Calculated properties

compound, symmetry, system, functional, result
RbKNaSb, P-6m2, -, HSE06 hybrid DFT, ΔE_f -0.48 eV per atom
trigonal ZnHgSSe, P3m1, "-4.5% (10-10) biaxial strain, out-of-plane dimension fixed", M11, calculated VBM–CBM gap 5.84 eV